DFT results

| Formula | Space group | System | Theory | Work function [eV] |
|---|---|---|---|---|
| Cu3VTe3Se | R3m | (0001) surface, ending in 3 Cu over Se | DFT-r2SCAN | 5.56 |